First-principles data

transition-state theory on HSE06-D3(BJ)//r2SCAN+rVV10 with a ωB97M-V cluster correction predicts that the etch step (*Si)GeHCl2 → *SiH + GeCl2(g) (GeCl2 leaving) on (111)-oriented silicon in which every top surface atom carries one H atom (1.15 nm² surface cell) (remark: r2SCAN+rVV10 missed its lab check on barriers) has a log10 of the rate constant of crossing the barrier in s⁻¹ (25 °C) of -15.5, a log10 of the rate constant of crossing the barrier in s⁻¹ (250 °C) of -3.4 and a log10 of the rate constant of crossing the barrier in s⁻¹ (600 °C) of 3.1.

DFT-HSE06 gives the fluorine-vacancy pair (FO–VZn) in wurtzite zinc(II) oxide in P6<sub>3</sub>mc, No. 186 (ground-state configuration in each charge state) (remark: not checked against measurements) a lowest principal value of the elastic dipole (positive if it expands the crystal) (charge 0) of 4.3 eV, a middle principal value of the elastic dipole (positive if it expands the crystal) (charge 0) of 4.6 eV and a highest principal value of the elastic dipole (positive if it expands the crystal) (charge 0) of 6.0 eV.

DFT (LDA) predicts that polar Pca2₁ Hf<sub>0.5</sub>Zr<sub>0.5</sub>O<sub>2</sub> containing Ba on 3.12% of cation sites together with compensating O-site vacancies on 1.56% of O sites (film orientation (111), biaxial strain -2%, alloy model: one Zr<sub>16</sub>Hf<sub>15</sub>BaO<sub>63</sub> SQS, domain state: single, tensor axes: 1 = long axis, 3 = P direction from the fluorite reference) (remark: not checked against measurements) has a piezoelectric constant e33 of -2.45 C/m², a piezoelectric constant e31 of -1.06 C/m², a piezoelectric constant e32 of -2.01 C/m², a piezoelectric constant e15 of -0.10 C/m² and a piezoelectric constant e24 of 0.70 C/m².

r2SCAN+rVV10 predicts that a vacuum-separated ZrO<sub>2</sub> (100) slab containing 6 cation planes and constructed from the antipolar orthorhombic structure (space group Pbca) (clean slab, indexed to a 10.1 × 5.3 × 5.1 Å bulk cell) (remark: not checked against measurements) has a mean cation Bader charge in cation layer 1 (counted from the surface, mean of both faces) of 2.59 e, a mean cation Bader charge in cation layer 2 (counted from the surface, mean of both faces) of 2.67 e and a mean cation Bader charge in cation layer 3 (counted from the surface, mean of both faces) of 2.68 e.

r2SCAN+rVV10 gives the reaction O-H* + Hf(NEtMe)4 → O-Hf(NEtMe)3* + HNEtMe (Hf(NEtMe)4 = tetrakis(ethylmethylamido)hafnium) at a full inhibitor layer of bis(dimethylamino)dimethylsilane (bound by SiMe2(NMe2)2 + H* → SiC4H12N* + C2H7N; 1.7 per nm²), less one molecule per cell, on non-crystalline HfO<sub>2</sub> with 6.7 surface OH groups per square nanometer (1.19 nm² supercell) (remark: one patch of a glass that a learned potential made; other bonds change too) a Bader charge of the reacting H atom at the transition state of 0.56 e, a Bader charge of the reacting Hf atom at the transition state of 2.49 e and a Bader charge of the reacting N atom at the transition state of -1.24 e.

r2SCAN+rVV10 gives the reaction [CH3O3S]* + HfCp(NMe2)3 → NMe2* + [CH3O3S]Hf(C5H5)(NMe2)2 (HfCp(NMe2)3 = (cyclopentadienyl)tris(dimethylamido)hafnium) at a full inhibitor layer of methanesulfonic acid (bound by MeSO3H + OH* → CH3SO3* + H2O; 3.4 per nm²) on amorphous SiO2 with 4.1 OH per nm² (1.45 nm² cell) (remark: not checked against measurements; one patch of a glass that a learned potential made; the slab has a lower form) a reaction energy (from the separated reactants to the adsorbed products) of -1.45 eV and a reaction energy (from the separated reactants to the separated products) of -0.54 eV.

HSE06 ΔSCF on r2SCAN+rVV10 geometries predicts that a surface In atom (bonded to 4 O, and to Cl of the adsorbate; 1.2 Å below the adsorbate-free surface's top heavy atom) beside intact adsorbed TiCl4 on clean a-InGaZnO<sub>4</sub> slab (surface coverage 0.86 nm⁻²) (remark: its lab check passed, but had no case like this; one small patch, and a learned potential made the glass; its calibration, in a metal, may not carry over) has a core-level In 3d5/2 binding energy (from the vacuum level of the adsorbate-free surface, calibrated to one measured line) of 450.84 eV.

rev-vdW-DF2 with HSE06 band edges gives hydrogen replacing germanium (HGe) in zinc-blende Ge<sub>0.5</sub>Si<sub>0.5</sub> (chemical potentials referenced to the elemental phases) (remark: not checked against measurements) a formation energy with Fermi level in mid gap of 2.49 eV and a most stable charge with Fermi level in mid gap of -1 e.

DFT-PBEsol predicts that interstitial arsenic diffusion in theta-aluminum oxide (path: the lowest for long-range travel along one line, charge -1) (remark: not checked against measurements) has a migration barrier of 0.07 eV.

HSE06-D3(BJ)//r2SCAN+rVV10 predicts that the reaction N-H* + IMe → N* and (IMe·H)* (IMe = 1,3-dimethylimidazol-2-ylidene) on amorphous Si3N4 with 4.3 NH2 and 4.3 NH per nm² (1.16 nm² cell) (remark: not checked against measurements; its edge-sharing tetrahedra may be unusually reactive; one patch of a glass that a learned potential made; the slab has a lower form) has a reaction energy (from the separated reactants to the adsorbed products) of -0.63 eV.

r2SCAN+rVV10 gives a shorted capacitor of wurtzite AlN (0001) between Ta(110) electrodes (8 cation planes thick, bcc Ta strained to fit the film, abrupt single-domain model) (remark: this method missed its lab check; includes any change in the interface's bonding) a change in the electron barrier on polarization switching (pointing away from the electrode minus toward it) of -0.67 eV, a change in the electron barrier on polarization switching (pointing away from the electrode minus toward it, scaled to a thick film) of -0.65 eV and an effective screening length of -0.021 Å.

optB88-vdW//rev-vdW-DF2 gives the cleavage of adsorbed CH<sub>2</sub>OH into adsorbed CHOH and one H adatom on the Si-terminated (021) face of TiSi<sub>2</sub> in the C49 structure (lattice constants ordered a < c < b) (remark: the same calculation in rev-vdW-DF2 missed its lab check) an activation barrier from the adsorbed reactant of 1.07 eV.

transition-state theory on r2SCAN+rVV10 gives a single Mo atom adsorbed on Pt(111) (remark: this method missed its lab check on barriers; the program warned about an electronic state) a rate per path of hopping in the easiest direction (25 °C) of 890000 s⁻¹, a rate per path of hopping in the easiest direction (100 °C) of 2.3e+07 s⁻¹, a rate per path of hopping in the easiest direction (250 °C) of 9e+08 s⁻¹ and a rate per path of hopping in the easiest direction (400 °C) of 7e+09 s⁻¹.

ωB97M-V//ωB97X-D3(BJ) predicts that the gas-phase dissociation SnH2(NMe3)⁺ → SnH(NMe3)⁺ + H (remark: not checked against measurements) has a dissociation energy at 0 K of 1.62 eV.

transition-state theory on r2SCAN+rVV10 gives the reaction MoCp2H2 → MoH(C5H5)2* + H* (MoCp2H2 = bis(cyclopentadienyl)dihydridomolybdenum) at a full inhibitor layer of butanethiol (bound by BuSH → C4H9* + S* + ½ H2; 2.7 per nm²), less one molecule per cell, on bare W(110) surface (at a gas pressure of 10 Pa, in a 1.48 nm² simulation cell) (remark: not checked against measurements; the inhibitors move aside, over an unknown barrier; with estimated vibrations) a Arrhenius activation energy of the reaction from the adsorbed state (250 °C) of 0.51 eV, a log10 of the prefactor of the reaction from the adsorbed state in s⁻¹ (250 °C) of 13.1, a log10 of the rate constant of the reaction from the adsorbed state in s⁻¹ (250 °C) of 8.2, a log10 of the reverse rate constant in s⁻¹ (250 °C) of 5.0 and a log10 of the reaction probability per collision (250 °C) of 0.0.

r2SCAN+rVV10 predicts that substitutional Mn on the Mo site next to Te vacancy in freestanding 2H-MoTe<sub>2</sub> monolayer (remark: not checked against measurements) has a formation energy when neutral (from α-Mn, bcc Mo and solid Te) of 2.57 eV.

harmonic transition-state theory on rev-vdW-DF2 gives the reaction Ru(C2H5)Cp(CO)2* → Ru(C2H4)Cp(CO)2* + H* on Ru(0001) precovered with 1.3 (Cp) per nm² (surface cell area 1.59 nm²) (remark: this method missed its lab check on clean surfaces' barriers; may be too fast, as any rise to the separated fragments isn't counted) a log10 of the forward rate constant in s⁻¹ (200 °C) of 6.1, a log10 of the forward rate constant in s⁻¹ (300 °C) of 7.2, a log10 of the forward rate constant in s⁻¹ (400 °C) of 8.0 and a log10 of the reaction probability per collision from the gas (300 °C, if the layer doesn't block it) of 0.0.

ωB97M-V//ωB97X-D3(BJ) predicts that Cl⁻ formation from gas-phase CuCl by electron attachment with loss of atomic Cu (remark: not checked against measurements) has a thermochemical threshold energy at 0 K of 0.21 eV.

DFT-r2SCAN predicts that a Ga atom (bonded to 5 O; 3.97 Å from the defect) at an O vacancy (charge 0; the missing O was bonded to 3 Ga; nearest metals Ga at 1.7 Å, Ga at 1.9 Å, Ga at 3.1 Å, Ga at 3.2 Å and Ga at 3.7 Å) in Ga<sub>2</sub>O<sub>3</sub> in the amorphous state (remark: not checked against measurements; a learned potential made the glass; includes a lasting rearrangement of the glass; with the core hole its sign may differ) has an initial-state Ga 1s binding-energy shift (relative to its element's mean in the defect-free film) of -0.22 eV and an initial-state Ga 1s binding-energy shift (relative to the same atom without the defect) of 0.05 eV.

LAK on r2SCAN geometries gives an O atom (bonded to 1 Ga and 2 Zn; 3.00 Å from the defect) at an O vacancy holding one H (charge -1; as H on metal; the missing O was bonded to 2 In and 2 Zn; nearest metals In at 1.3 Å, In at 1.7 Å, In at 2.8 Å, Zn at 3.8 Å and Ga at 3.8 Å) in amorphous InGaZnO_x (In/Ga/Zn molar ratio 3/1/2) (remark: such values missed their lab check; a learned potential made the glass; metals trap two of the electrons, and in HSE06 such forms are almost never as stable as charge +1; the sign means little, as η is near 1) a quadrupole coupling C_Q of ¹⁷O of 4.37 MHz.

r2SCAN+rVV10 predicts that the reaction [C2H5O]* + RuCp2 → C5H5* + [C2H5O]Ru(C5H5) (RuCp2 = bis(cyclopentadienyl)ruthenium) at a full inhibitor layer of ethanol (bound by EtOH → C2H5O* + ½ H2; 6.7 per nm²) on bare TiN(100) (1.78 nm² cell) (remark: not checked against measurements; from a constrained structure, not a true saddle) has a transition-state energy (relative to the separated reactants) of 6.31 eV and an activation barrier (from the adsorbed state) of 6.81 eV.

r2SCAN+rVV10 predicts that a surface Co atom (bonded to 7 Si, and to C of the adsorbate; 0.2 Å below the adsorbate-free surface's top heavy atom; one of 2 alike) beside reacted Co2(CO)8 (split into 2 × C4CoO4 (on Co and Si)) on bare CoSi2(111), ending in a Si-Co-Si trilayer (coverage 0.91 per nm²) (remark: other products may be lower) has a shortest bond length Co-Si of 2.28 Å, a longest bond length Co-Si of 2.73 Å and a bond length Co-C (to the adsorbate) of 1.84 Å.

rev-vdW-DF2 predicts that the reaction 4 PtSi(s) + PtF6(g) → 5/2 Pt2Si(s) + 3/2 SiF4(g) (remark: this method missed its lab check, putting depositions too far uphill) has an electronic reaction energy of -15.88 eV, a reaction free energy with each gas at 1 bar (200 °C) of -16.01 eV, a reaction free energy with each gas at 1 bar (300 °C) of -16.05 eV and a reaction free energy with each gas at 1 bar (400 °C) of -16.08 eV.

r2SCAN on r2SCAN+rVV10 geometries gives the reaction Si-C + HCl → Si-Cl + H-C of one molecule with one Si-C bond in Si<sub>32</sub>C<sub>16</sub>O<sub>48</sub>H<sub>32</sub> supercell representing OSG (SiCOH) with one CH<sub>2</sub> bridge per three oxygen bridges (one typical bond, r = 1.85 Å, θ(Si–C–X) = 110°/110°/111°, nearest neighbors of attacked Si: 2 O and 2 C, of leaving C: 2 H and 2 Si) (remark: not checked against measurements; the glass is a bond-switching model) an energy of the molecule beside the bond before it reacts (relative to the free gas and the empty glass) of -0.28 eV.